Crystal & Case & Method & Remark & Result \\
\hline
V_O–2H complex near the interface of a-Al$_2$O$_3$ on a-InGa$_3$Zn$_2$O$_8$ & 0.3 Å deep in a-InGa$_3$Zn$_2$O$_8$, measured from interface 1 & TASK & one site in one model; the glass itself may hold the carrier; the passivant doesn't stay bonded at the defect; a nearby site is lower; a lower state of another sort isn't counted; includes a wider rearrangement of the stack; an unsure charge correction; its depth differs with its charge; the same calculation in HSE06 missed its lab check & transition level above valence band of amorphous InGa3Zn2O8 (+4/+2) 0.99 eV \\
V_O near the a-HfO$_2$/a-InGa$_3$Zn$_2$O$_8$ interface & at a depth of 0.1 Å in amorphous HfO$_2$ from interface 2, with 2 Hf, 1 In and 1 Zn nearest neighbors & HISS & one site in one model; one charge is only metastable; the defect moves or rebonds away from this site; not converged with the cell's size; a lower structure may be missing; the same calculation in HSE06 missed its lab check & transition level above valence band of amorphous InGa3Zn2O8 (+2/+1) 5.04 eV; transition level above valence band of amorphous InGa3Zn2O8 (+2/0) 4.14 eV \\